First-principles data

With PBEsol+DMFT, we obtain for FeCo₂Ga [Fm-3m, No. 225] (+1.5% uniaxial deformation along [111], cell otherwise fixed) a maximum PM-phase persistent d-shell moment of 2.616 Bohr magnetons and a maximum equal-time d-shell moment of 2.813 Bohr magnetons. With PBEsol+DMFT, we obtain for Ti₂AlSb₃ [P-4m2, No. 115] a maximum PM-phase persistent d-shell moment of 0.137 Bohr magnetons, a maximum equal-time d-shell moment of 1.663 Bohr magnetons and a m*/m_band of 1.157. Calculations on RuRh [P-6m2, No. 187] with PBEsol+DMFT yield a maximum PM-phase persistent d-shell moment of 0.130 Bohr magnetons, a maximum equal-time d-shell moment of 1.619 Bohr magnetons and a m*/m_band of 1.215. Calculations on half-Heusler LuNiSb with PBEsol+DMFT yield a maximum PM-phase persistent d-shell moment of 0.007 Bohr magnetons and a maximum equal-time d-shell moment of 0.948 Bohr magnetons. Calculations on ScTiCo₄ [F-43m, No. 216] with PBEsol+DMFT yield a maximum PM-phase persistent d-shell moment of 0.231 Bohr magnetons, a maximum equal-time d-shell moment of 1.640 Bohr magnetons and a m*/m_band of 1.439. With PBEsol+DMFT, we obtain for Ta₄VN₅ [P-6m2, No. 187] a maximum PM-phase persistent d-shell moment of 0.043 Bohr magnetons, a maximum equal-time d-shell moment of 1.685 Bohr magnetons and a m*/m_band of 1.129. Calculations on manganese hexafluorozirconate [R-3, No. 148] with PBEsol+DMFT yield a maximum PM-phase persistent d-shell moment of 4.911 Bohr magnetons and a maximum equal-time d-shell moment of 4.920 Bohr magnetons. With PBEsol+DMFT, we obtain for infinite-layer CaCuO₂ (+0.8% isotropic strain within the (110) plane) a maximum PM-phase persistent d-shell moment of 0.242 Bohr magnetons, a maximum equal-time d-shell moment of 0.793 Bohr magnetons and a m*/m_band of 2.115.